Relaxed structures from a DFT study of these cases:
- H2 adsorbed on a full inhibitor layer of octylphosphonic acid (bound by OctPO3H2 → PC8H18O3* + ½ H2; 5.0 per nm²) on bare TiN(100)
- the reaction C8H18O3P* + H2 → OctPO3H2 + H* at a full inhibitor layer of octylphosphonic acid (bound by OctPO3H2 → PC8H18O3* + ½ H2; 5.0 per nm²) on bare TiN(100)

They can include metastable forms and reference structures, such as a clean host or a free molecule. Learned potentials proposed many of the starting structures, and made any amorphous part.

A slab (C72H162N80O27P9Ti80), relaxed in r2SCAN+rVV10 with the first 80 atoms held:
430
Lattice="13.3585 0 0 0 13.3585 0 0 0 35" pbc="T T F"
N 0 0 6
N 6.679 0 6
Ti 4.676 0.668 6
Ti 11.355 0.668 6
N 2.672 1.336 6
N 9.351 1.336 6
Ti 0.668 2.004 6
Ti 7.347 2.004 6
N 5.343 2.672 6
N 12.023 2.672 6
Ti 3.34 3.34 6
Ti 10.019 3.34 6
N 1.336 4.008 6
N 8.015 4.008 6
Ti 6.011 4.676 6
Ti 12.691 4.676 6
N 4.008 5.343 6
N 10.687 5.343 6
Ti 2.004 6.011 6
Ti 8.683 6.011 6
N 0 6.679 6
N 6.679 6.679 6
Ti 4.676 7.347 6
Ti 11.355 7.347 6
N 2.672 8.015 6
N 9.351 8.015 6
Ti 0.668 8.683 6
Ti 7.347 8.683 6
N 5.343 9.351 6
N 12.023 9.351 6
Ti 3.34 10.019 6
Ti 10.019 10.019 6
N 1.336 10.687 6
N 8.015 10.687 6
Ti 6.011 11.355 6
Ti 12.691 11.355 6
N 4.008 12.023 6
N 10.687 12.023 6
Ti 2.004 12.691 6
Ti 8.683 12.691 6
Ti 0 0 8.112
Ti 6.679 0 8.112
N 4.676 0.668 8.112
N 11.355 0.668 8.112
Ti 2.672 1.336 8.112
Ti 9.351 1.336 8.112
N 0.668 2.004 8.112
N 7.347 2.004 8.112
Ti 5.343 2.672 8.112
Ti 12.023 2.672 8.112
N 3.34 3.34 8.112
N 10.019 3.34 8.112
Ti 1.336 4.008 8.112
Ti 8.015 4.008 8.112
N 6.011 4.676 8.112
N 12.691 4.676 8.112
Ti 4.008 5.343 8.112
Ti 10.687 5.343 8.112
N 2.004 6.011 8.112
N 8.683 6.011 8.112
Ti 0 6.679 8.112
Ti 6.679 6.679 8.112
N 4.676 7.347 8.112
N 11.355 7.347 8.112
Ti 2.672 8.015 8.112
Ti 9.351 8.015 8.112
N 0.668 8.683 8.112
N 7.347 8.683 8.112
Ti 5.343 9.351 8.112
Ti 12.023 9.351 8.112
N 3.34 10.019 8.112
N 10.019 10.019 8.112
Ti 1.336 10.687 8.112
Ti 8.015 10.687 8.112
N 6.011 11.355 8.112
N 12.691 11.355 8.112
Ti 4.008 12.023 8.112
Ti 10.687 12.023 8.112
N 2.004 12.691 8.112
N 8.683 12.691 8.112
Ti 4.677 0.677 10.234
Ti 11.354 0.658 10.23
Ti 0.662 2.005 10.231
Ti 7.353 2.006 10.223
Ti 3.337 3.338 10.223
Ti 10.021 3.337 10.225
N 8.015 4.005 10.244
Ti 6.002 4.66 10.218
Ti 12.685 4.671 10.226
N 4.002 5.346 10.248
Ti 1.993 6.014 10.229
Ti 8.699 5.987 10.212
N 6.679 6.68 10.234
Ti 11.376 7.343 10.224
Ti 4.655 7.355 10.215
N 9.351 8.015 10.232
Ti 0.677 8.683 10.229
Ti 7.331 8.71 10.214
Ti 3.345 10.024 10.234
Ti 10.03 10.034 10.218
Ti 6.009 11.351 10.221
Ti 12.689 11.357 10.239
Ti 2.005 12.687 10.228
Ti 8.677 12.686 10.235
N 0 -0.001 10.261
N 6.678 0.002 10.259
N 2.669 1.336 10.256
N 9.352 1.331 10.26
N 5.344 2.67 10.258
N 12.02 2.667 10.261
N 1.333 4.008 10.258
N 10.691 5.341 10.251
N 0.001 6.677 10.258
N 2.668 8.019 10.26
N 5.338 9.352 10.259
N 12.027 9.35 10.251
N 1.336 10.687 10.262
N 8.016 10.689 10.251
N 4.009 12.027 10.261
N 10.685 12.024 10.263
Ti 6.684 6.679 12.213
Ti 9.347 8.011 12.209
N 11.362 0.646 12.294
N 4.672 0.698 12.313
N 0.655 2.019 12.307
N 7.356 1.995 12.29
N 3.348 3.333 12.287
N 10.012 3.349 12.297
Ti 8.038 4.022 12.341
N 6.01 4.709 12.285
N 12.693 4.659 12.295
Ti 3.987 5.353 12.335
N 1.99 6.03 12.304
N 8.677 6.027 12.331
N 4.693 7.33 12.284
N 11.339 7.361 12.312
N 0.676 8.669 12.299
N 7.353 8.664 12.335
Ti 12.03 9.346 12.345
N 3.337 10.039 12.312
N 10.025 9.989 12.289
N 6.02 11.339 12.281
N 12.68 11.361 12.327
N 2.014 12.679 12.288
N 8.674 12.696 12.319
Ti 6.685 0.011 12.366
Ti 2.672 1.344 12.355
Ti 9.348 1.325 12.386
Ti 5.351 2.691 12.381
Ti 12.014 2.673 12.371
Ti 1.324 4.004 12.378
Ti 10.675 5.349 12.376
Ti 13.35 6.675 12.366
Ti 2.672 8.018 12.394
Ti 5.359 9.344 12.402
Ti 1.333 10.691 12.364
Ti 8.002 10.664 12.37
Ti 4.011 12.02 12.383
Ti 10.673 12.003 12.372
Ti 13.35 13.352 12.385
O 0.217 0.068 14.369
O 2.461 1.266 14.432
O 9.555 1.362 14.365
O 5.572 2.926 14.364
O 7.928 3.958 14.392
O 1.523 4.084 14.365
O 3.751 5.293 14.42
O 10.835 5.386 14.367
O 2.913 8.091 14.372
O 5.207 9.221 14.403
O 12.252 9.372 14.419
O 8.172 10.663 14.353
O 4.225 12.146 14.36
O 6.513 13.286 14.437
O 11.808 2.545 14.462
O 13.114 6.551 14.469
O 1.139 10.59 14.464
O 10.455 11.806 14.496
H 5.082 5.287 15.049
P 6.593 3.76 15.118
P 1.23 0.802 15.23
H 3.789 1.128 15.213
P 2.531 4.818 15.228
P 11.827 6.153 15.219
H 11.508 8.255 15.204
P 3.974 8.812 15.199
P 9.184 11.363 15.242
P 5.234 12.906 15.206
P 10.579 2.054 15.251
H 13.146 2.374 15.309
H 1.065 6.362 15.332
P 13.279 10.138 15.268
H 2.55 10.403 15.291
H 11.763 11.648 15.338
H 7.838 13.025 15.325
H 9.234 3.701 15.35
O 6.027 5.196 15.419
O 11.14 7.478 15.731
O 4.553 0.828 15.794
O 0.518 2.026 15.904
O 1.812 6.029 15.918
O 3.276 10.051 15.875
O 12.529 11.346 15.924
O 8.509 12.596 15.935
O 9.869 3.251 15.976
H 11.785 0.282 16.218
H 3.781 3.095 16.244
H 10.075 9.404 16.195
H 12.871 4.387 16.317
H 5.186 7.091 16.262
H 1.138 8.407 16.303
H 2.467 12.449 16.286
H 6.384 11.236 16.41
H 7.594 2.171 16.513
C 11.048 0.985 16.611
C 3.066 3.832 16.621
C 4.487 7.851 16.614
C 9.498 10.237 16.598
C 1.72 13.166 16.639
C 6.913 3.006 16.702
C 12.193 5.171 16.675
C 0.404 9.13 16.671
C 5.655 12.001 16.684
H 10.139 0.411 16.81
H 8.501 9.823 16.799
H 2.173 3.284 16.929
H 11.254 4.668 16.915
H 12.864 8.566 16.94
H 0.822 12.596 16.89
H 5.971 2.57 17.045
H 3.592 7.336 16.976
H 4.742 11.479 16.978
H 8.333 4.527 17.309
H 5.994 9.214 17.352
H 6.986 0.16 17.473
H 4.561 5.124 17.512
H 3.109 1.144 17.623
H 12.475 2.164 17.738
C 7.497 3.966 17.736
H 0.312 6.4 17.683
C 5.125 8.67 17.735
H 1.824 10.427 17.667
H 11.114 11.13 17.723
C 3.643 4.608 17.808
C 6.159 12.894 17.817
C 2.222 0.561 17.873
C 11.55 1.614 17.912
C 12.767 5.838 17.924
C 0.931 9.85 17.914
C 10.115 10.732 17.903
H 6.741 4.707 18.011
H 5.359 0.219 18.119
H 2.932 5.382 18.116
H 4.413 9.426 18.087
H 1.455 1.27 18.204
H 10.817 2.334 18.289
H 12.039 6.551 18.329
H 0.179 10.56 18.276
H 9.516 11.55 18.318
H 10.679 8.724 18.408
H 0.419 4.041 18.535
H 12.428 13.103 18.519
H 6.322 7.09 18.573
H 1.96 8.095 18.608
H 3.263 12.203 18.649
H 8.646 2.412 18.659
H 4.604 2.885 18.68
H 7.344 11.329 18.681
C 5.551 7.797 18.907
C 10.195 9.579 18.899
C 11.793 0.527 18.958
C 7.974 3.222 18.971
C 3.933 3.696 18.994
C 13.105 4.787 18.981
C 1.272 8.849 19.015
C 6.625 12.088 19.015
C 2.559 12.964 19.013
H 9.179 9.24 19.147
H 10.841 0.035 19.198
H 4.699 7.187 19.232
H 3.003 3.206 19.309
H 12.194 4.239 19.256
H 0.366 8.303 19.307
H 1.656 12.418 19.312
H 5.78 11.535 19.443
H 7.121 2.733 19.458
H 9.571 4.565 19.482
H 8.141 0.114 19.643
H 6.885 9.26 19.754
H 4.08 0.82 19.932
H 5.485 4.911 19.861
H 11.974 10.203 19.937
H 0.055 1.477 20.009
C 8.694 4.114 19.968
H 1.336 5.849 19.97
H 2.789 10.054 19.952
C 6.072 8.604 20.088
C 7.276 12.955 20.081
C 3.164 0.295 20.229
C 12.44 1.026 20.242
C 4.554 4.425 20.178
C 0.397 5.349 20.238
C 1.902 9.48 20.248
C 10.947 9.901 20.181
H 8.043 4.95 20.254
H 6.579 0.388 20.389
H 5.276 9.272 20.446
H 3.886 5.235 20.5
H 2.479 1.074 20.59
H 11.389 7.844 20.606
H 11.835 1.833 20.675
H 13.112 6.129 20.668
H 1.206 10.21 20.686
H 10.491 10.767 20.68
H 13.204 12.458 20.83
H 9.748 2.501 20.911
H 1.284 3.486 20.857
H 7.384 7.103 20.888
H 3.025 7.756 20.874
H 5.475 2.675 21.022
H 8.377 11.346 20.973
H 4.135 11.892 20.986
C 10.982 8.716 21.136
C 9.133 3.36 21.213
C 6.564 7.743 21.24
C 0.671 4.285 21.296
C 2.297 8.456 21.306
C 7.724 12.167 21.3
C 12.629 13.281 21.277
C 4.847 3.511 21.359
H 9.955 8.441 21.414
C 3.482 12.69 21.365
H 11.651 12.854 21.537
H 13.084 3.809 21.587
H 5.764 7.061 21.554
H 1.423 7.849 21.575
H 8.251 2.933 21.708
H 3.912 3.056 21.711
H 10.778 4.66 21.709
H 2.56 12.191 21.689
H 6.854 11.687 21.767
H 9.308 0.155 21.855
H 7.845 9.231 22.119
H 12.823 9.238 22.12
H 5.078 0.481 22.241
C 9.908 4.21 22.208
H 6.469 4.678 22.158
H 0.941 0.828 22.289
H 2.327 5.273 22.258
H 3.717 9.736 22.299
C 8.456 13.011 22.332
C 7.043 8.553 22.437
C 11.799 8.956 22.397
C 13.325 0.393 22.545
C 5.539 4.216 22.517
C 1.368 4.819 22.54
H 9.281 5.052 22.534
C 2.884 9.075 22.567
C 4.152 13.347 22.564
H 7.795 0.457 22.682
H 12.215 6.882 22.737
H 6.228 9.2 22.79
H 4.91 5.045 22.869
H 11.389 9.814 22.946
H 3.508 0.79 22.951
H 12.747 1.209 22.998
H 0.771 5.633 22.974
H 2.13 9.722 23.038
H 11.005 2.592 23.085
H 4.153 7.434 23.117
H 0.767 11.845 23.138
H 2.219 2.951 23.179
H 8.308 7.004 23.209
H 9.622 11.416 23.166
H 6.477 2.461 23.321
C 11.838 7.738 23.309
H 5.105 11.566 23.29
C 10.371 3.42 23.424
C 8.95 12.206 23.526
C 1.608 3.756 23.605
H 10.814 7.473 23.599
C 7.541 7.691 23.588
C 3.367 8.043 23.579
C 0.166 12.65 23.578
C 5.857 3.291 23.683
C 4.469 12.368 23.686
H 2.549 7.352 23.811
H 12.554 12.201 23.821
H 9.501 2.953 23.901
H 0.652 3.293 23.875
H 6.721 7.057 23.946
H 4.93 2.834 24.048
H 12.007 4.727 23.984
H 8.101 11.689 23.99
H 3.544 11.88 24.015
H 10.517 0.225 24.116
H 0.361 8.195 24.28
C 11.126 4.266 24.438
H 8.955 9.117 24.402
H 7.502 4.457 24.479
H 6.1 0.133 24.569
H 1.798 0.262 24.624
H 3.246 4.767 24.606
C 12.69 7.945 24.551
C 9.665 13.061 24.562
C 8.112 8.507 24.739
H 4.717 9.354 24.66
C 6.57 4.002 24.825
H 10.496 5.074 24.82
C 0.832 13.161 24.849
C 2.282 4.312 24.851
C 3.89 8.668 24.865
C 5.159 13.024 24.873
H 8.994 0.463 24.969
H 5.948 4.803 25.235
H 12.717 7.05 25.177
H 12.302 8.766 25.159
H 7.359 9.185 25.15
H 4.531 0.448 25.309
H 0.213 0.562 25.333
H 11.462 3.671 25.29
H 1.664 5.086 25.316
H 3.106 9.243 25.366
H 10.038 12.462 25.395
H 6.812 3.317 25.64
H 2.46 3.534 25.596
H 4.249 7.911 25.565
H 8.465 7.869 25.552
H 1.004 12.359 25.57
H 5.384 12.301 25.66

A slab (C72H164N80O27P9Ti80), relaxed in r2SCAN+rVV10 with the first 80 atoms held:
432
Lattice="13.3585 0 0 0 13.3585 0 0 0 35" pbc="T T F"
N 0 0 6
N 6.679 0 6
Ti 4.676 0.668 6
Ti 11.355 0.668 6
N 2.672 1.336 6
N 9.351 1.336 6
Ti 0.668 2.004 6
Ti 7.347 2.004 6
N 5.343 2.672 6
N 12.023 2.672 6
Ti 3.34 3.34 6
Ti 10.019 3.34 6
N 1.336 4.008 6
N 8.015 4.008 6
Ti 6.011 4.676 6
Ti 12.691 4.676 6
N 4.008 5.343 6
N 10.687 5.343 6
Ti 2.004 6.011 6
Ti 8.683 6.011 6
N 0 6.679 6
N 6.679 6.679 6
Ti 4.676 7.347 6
Ti 11.355 7.347 6
N 2.672 8.015 6
N 9.351 8.015 6
Ti 0.668 8.683 6
Ti 7.347 8.683 6
N 5.343 9.351 6
N 12.023 9.351 6
Ti 3.34 10.019 6
Ti 10.019 10.019 6
N 1.336 10.687 6
N 8.015 10.687 6
Ti 6.011 11.355 6
Ti 12.691 11.355 6
N 4.008 12.023 6
N 10.687 12.023 6
Ti 2.004 12.691 6
Ti 8.683 12.691 6
Ti 0 0 8.112
Ti 6.679 0 8.112
N 4.676 0.668 8.112
N 11.355 0.668 8.112
Ti 2.672 1.336 8.112
Ti 9.351 1.336 8.112
N 0.668 2.004 8.112
N 7.347 2.004 8.112
Ti 5.343 2.672 8.112
Ti 12.023 2.672 8.112
N 3.34 3.34 8.112
N 10.019 3.34 8.112
Ti 1.336 4.008 8.112
Ti 8.015 4.008 8.112
N 6.011 4.676 8.112
N 12.691 4.676 8.112
Ti 4.008 5.343 8.112
Ti 10.687 5.343 8.112
N 2.004 6.011 8.112
N 8.683 6.011 8.112
Ti 0 6.679 8.112
Ti 6.679 6.679 8.112
N 4.676 7.347 8.112
N 11.355 7.347 8.112
Ti 2.672 8.015 8.112
Ti 9.351 8.015 8.112
N 0.668 8.683 8.112
N 7.347 8.683 8.112
Ti 5.343 9.351 8.112
Ti 12.023 9.351 8.112
N 3.34 10.019 8.112
N 10.019 10.019 8.112
Ti 1.336 10.687 8.112
Ti 8.015 10.687 8.112
N 6.011 11.355 8.112
N 12.691 11.355 8.112
Ti 4.008 12.023 8.112
Ti 10.687 12.023 8.112
N 2.004 12.691 8.112
N 8.683 12.691 8.112
Ti 4.676 0.677 10.234
Ti 11.354 0.66 10.229
Ti 0.663 2.005 10.231
Ti 7.353 2.002 10.224
Ti 3.337 3.337 10.223
Ti 10.019 3.339 10.228
N 8.015 4.006 10.245
Ti 6.002 4.658 10.218
Ti 12.685 4.672 10.227
N 4.003 5.345 10.248
Ti 1.996 6.013 10.229
Ti 8.705 5.997 10.219
N 6.679 6.68 10.232
Ti 11.365 7.348 10.235
Ti 4.654 7.356 10.213
N 9.351 8.015 10.222
Ti 0.676 8.68 10.229
Ti 7.342 8.709 10.222
Ti 3.342 10.026 10.233
Ti 10.026 10.025 10.226
Ti 6.009 11.351 10.221
Ti 12.688 11.358 10.239
Ti 2.005 12.687 10.227
Ti 8.679 12.686 10.237
N 0 -0.001 10.26
N 6.678 0 10.26
N 2.669 1.335 10.257
N 9.352 1.332 10.26
N 5.344 2.669 10.257
N 12.02 2.669 10.261
N 1.333 4.008 10.258
N 10.692 5.342 10.255
N 0 6.678 10.258
N 2.668 8.018 10.258
N 5.34 9.352 10.256
N 12.027 9.351 10.254
N 1.334 10.687 10.262
N 8.017 10.691 10.253
N 4.009 12.027 10.26
N 10.685 12.023 10.263
Ti 6.678 6.678 12.205
Ti 9.338 8.009 12.239
N 11.362 0.648 12.293
N 4.67 0.695 12.314
N 0.657 2.019 12.307
N 7.357 1.993 12.288
N 3.349 3.331 12.285
N 10.012 3.353 12.3
Ti 8.034 4.025 12.343
N 6.008 4.708 12.292
N 12.694 4.66 12.297
Ti 3.994 5.35 12.337
N 1.994 6.029 12.304
N 8.673 6.02 12.33
N 4.693 7.329 12.281
N 11.345 7.362 12.316
N 0.678 8.669 12.299
N 7.342 8.669 12.328
Ti 12.029 9.347 12.346
N 3.336 10.039 12.308
N 10.027 9.997 12.29
N 6.021 11.339 12.284
N 12.681 11.362 12.327
N 2.014 12.678 12.289
N 8.674 12.697 12.323
Ti 6.682 0.009 12.366
Ti 2.672 1.342 12.356
Ti 9.347 1.325 12.384
Ti 5.35 2.687 12.379
Ti 12.015 2.675 12.368
Ti 1.327 4.005 12.377
Ti 10.68 5.35 12.379
Ti 13.353 6.677 12.365
Ti 2.674 8.015 12.387
Ti 5.363 9.346 12.395
Ti 1.333 10.692 12.363
Ti 8.005 10.673 12.369
Ti 4.01 12.019 12.383
Ti 10.675 12.006 12.373
Ti 13.35 13.353 12.383
H 8.841 8.323 14.337
O 0.211 0.067 14.368
O 2.463 1.257 14.436
O 9.554 1.374 14.364
O 5.572 2.886 14.359
O 7.911 3.951 14.398
O 1.538 4.084 14.364
O 3.779 5.278 14.424
O 10.848 5.417 14.379
H 9.311 7.735 14.441
O 2.916 8.088 14.364
O 5.212 9.223 14.396
O 12.254 9.371 14.422
O 8.193 10.654 14.37
O 4.224 12.13 14.364
O 6.504 13.277 14.446
O 11.812 2.552 14.455
O 13.144 6.545 14.464
O 1.142 10.597 14.461
O 10.463 11.829 14.495
P 6.598 3.685 15.145
H 5.092 5.211 15.107
P 1.225 0.801 15.228
H 3.785 1.101 15.234
P 10.577 2.077 15.243
P 2.551 4.81 15.227
P 11.869 6.145 15.232
H 11.543 8.245 15.24
P 3.984 8.797 15.191
P 9.198 11.383 15.247
P 5.232 12.882 15.219
H 13.143 2.376 15.298
H 9.224 3.724 15.328
H 1.101 6.367 15.328
P 13.285 10.137 15.266
H 2.569 10.392 15.307
H 11.779 11.656 15.344
H 7.817 13.022 15.313
O 6.006 5.085 15.541
O 4.54 0.791 15.823
O 11.218 7.468 15.794
O 0.515 2.03 15.895
O 9.875 3.288 15.949
O 1.842 6.027 15.917
O 3.285 10.023 15.891
O 12.53 11.335 15.937
O 8.506 12.615 15.922
H 3.793 3.084 16.25
H 5.168 7.028 16.182
H 11.784 0.327 16.267
H 12.946 4.386 16.331
H 1.183 8.427 16.275
H 10.274 9.552 16.285
H 2.454 12.453 16.305
H 7.634 2.017 16.415
H 6.376 11.185 16.397
C 11.038 1.039 16.629
C 3.073 3.818 16.622
C 4.512 7.806 16.575
C 9.574 10.311 16.637
C 1.7 13.169 16.644
C 6.941 2.826 16.671
C 12.251 5.158 16.679
C 0.436 9.129 16.655
C 5.649 11.949 16.685
H 10.13 0.469 16.845
H 8.633 9.782 16.832
H 2.176 3.265 16.912
H 11.319 4.643 16.925
H 12.916 8.541 16.933
H 4.728 11.421 16.944
H 0.8 12.598 16.884
H 6.002 2.348 16.962
H 3.617 7.315 16.962
H 6.123 9.062 17.282
H 8.357 4.261 17.477
H 4.546 5.11 17.546
H 1.793 10.51 17.629
H 7.03 13.344 17.608
H 3.075 1.147 17.65
H 12.433 2.308 17.696
H 0.344 6.434 17.66
C 5.23 8.571 17.684
H 10.977 11.553 17.715
C 7.494 3.679 17.809
C 3.631 4.582 17.825
C 2.178 0.57 17.883
C 11.525 1.738 17.899
C 12.808 5.866 17.915
C 0.959 9.86 17.892
C 10.09 10.953 17.923
C 6.132 12.782 17.872
H 5.364 0.158 18.136
H 6.733 4.4 18.126
H 2.909 5.344 18.139
H 4.581 9.365 18.068
H 1.407 1.285 18.192
H 10.77 2.454 18.24
H 12.067 6.58 18.294
H 0.168 10.497 18.304
H 9.332 11.634 18.327
H 6.293 6.862 18.446
H 2.142 8.168 18.494
H 11.178 9.199 18.52
H 8.578 2.016 18.623
H 0.495 4.113 18.597
H 12.494 13.317 18.631
H 4.608 2.859 18.672
H 3.208 12.227 18.704
C 5.622 7.643 18.826
H 7.124 11.105 18.779
C 1.422 8.862 18.949
C 11.805 0.728 19.008
C 7.897 2.799 18.982
C 3.919 3.651 18.996
C 13.16 4.86 19.009
C 10.446 9.89 18.959
C 2.482 12.98 19.038
C 6.432 11.903 19.077
H 4.724 7.123 19.182
H 9.56 9.282 19.187
H 10.877 0.199 19.264
H 2.994 3.14 19.288
H 12.259 4.304 19.299
H 0.571 8.248 19.264
H 1.573 12.424 19.302
H 7.011 2.272 19.359
H 5.513 11.395 19.397
H 7.198 8.855 19.654
H 9.492 4.016 19.759
H 5.444 4.862 19.915
H 2.932 10.098 19.854
H 7.968 13.142 19.929
H 3.963 0.836 20.015
H 13.343 1.849 20.008
H 1.354 6.007 19.959
C 6.279 8.362 19.995
H 11.877 11.106 20.002
C 8.562 3.556 20.121
C 4.511 4.364 20.204
C 0.428 5.492 20.246
C 2.058 9.513 20.167
C 11.016 10.471 20.245
C 7.029 12.669 20.247
C 3.027 0.326 20.273
C 12.395 1.357 20.261
H 5.618 9.166 20.343
H 7.917 4.385 20.439
H 6.359 0.134 20.531
H 3.83 5.164 20.525
H 2.329 1.117 20.579
H 11.731 2.156 20.617
H 13.117 6.269 20.64
H 1.354 10.235 20.604
H 10.275 11.136 20.711
H 7.25 6.625 20.81
H 3.155 7.77 20.796
H 12.182 8.744 20.771
H 9.458 1.801 20.982
H 5.427 2.607 21.04
H 1.391 3.701 20.956
H 13.273 12.905 21.026
H 7.899 10.925 21.146
H 3.934 11.931 21.123
C 6.597 7.436 21.159
C 2.47 8.509 21.235
C 11.449 9.409 21.248
C 8.861 2.661 21.314
C 12.628 0.359 21.388
C 4.781 3.43 21.376
C 0.731 4.487 21.351
C 3.269 12.743 21.444
H 5.671 6.953 21.495
H 10.591 8.775 21.509
C 7.29 11.785 21.456
H 13.163 3.978 21.644
H 1.587 7.944 21.556
H 7.92 2.24 21.691
H 3.841 2.96 21.689
H 2.323 12.26 21.723
H 11.674 13.244 21.657
H 6.339 11.363 21.809
H 8.201 8.591 22.011
H 10.548 3.756 22.085
H 4.058 9.646 22.144
H 12.903 10.637 22.247
H 6.393 4.546 22.263
H 2.316 5.597 22.297
C 7.255 8.138 22.338
H 8.942 12.909 22.253
H 4.838 0.507 22.396
H 0.863 1.423 22.367
C 9.586 3.368 22.449
C 3.129 9.146 22.451
C 12.057 9.992 22.516
C 13.252 0.981 22.629
C 5.432 4.115 22.569
C 1.376 5.108 22.583
C 7.986 12.499 22.605
C 3.872 0.062 22.667
H 6.623 8.973 22.666
H 9.007 4.248 22.759
H 2.479 9.939 22.842
H 7.388 0.007 22.919
H 4.81 4.963 22.887
H 3.233 0.901 22.975
H 12.628 1.817 22.97
H 0.727 5.905 22.97
H 13.255 8.28 23.007
H 11.325 10.649 23.006
H 8.121 6.361 23.171
H 4.057 7.343 23.162
H 10.375 1.578 23.334
H 2.289 3.302 23.305
H 6.24 2.317 23.418
H 0.716 12.525 23.433
C 7.518 7.209 23.515
C 12.532 8.935 23.506
H 8.8 10.712 23.467
H 4.666 11.617 23.517
C 3.433 8.152 23.563
C 9.824 2.47 23.655
C 1.65 4.103 23.695
C 5.652 3.181 23.752
H 11.687 8.295 23.787
C 8.236 11.591 23.802
C 4.068 12.475 23.844
C 0.082 13.353 23.773
H 6.566 6.783 23.853
H 2.498 7.679 23.884
H 8.858 2.106 24.027
H 0.711 3.619 23.984
H 12.473 12.902 24.025
H 4.686 2.777 24.077
H 3.095 12.064 24.142
H 7.275 11.209 24.169
H 11.552 3.526 24.43
H 9.182 8.305 24.371
H 5.077 9.237 24.473
H 0.674 10.148 24.497
H 7.331 4.235 24.63
H 9.955 12.649 24.592
H 3.258 5.193 24.662
C 8.217 7.894 24.68
H 5.722 0.163 24.778
H 1.666 1.073 24.789
C 10.578 3.169 24.777
C 4.125 8.784 24.763
C 13.163 9.535 24.755
C 6.352 3.85 24.926
C 2.303 4.726 24.921
C 8.984 12.28 24.934
C 0.692 0.63 25.015
C 4.736 13.131 25.044
H 10.022 4.038 25.139
H 7.618 8.722 25.067
H 3.507 9.572 25.201
H 5.768 4.695 25.302
H 12.454 10.18 25.281
H 8.423 13.14 25.31
H 4.142 0.612 25.417
H 0.051 1.427 25.4
H 1.666 5.503 25.353
H 8.399 7.2 25.504
H 4.331 8.047 25.542
H 0.137 8.764 25.452
H 10.748 2.504 25.625
H 2.495 3.981 25.696
H 6.501 3.154 25.754
H 9.159 11.603 25.772
H 0.835 13.257 25.813
H 4.867 12.424 25.866
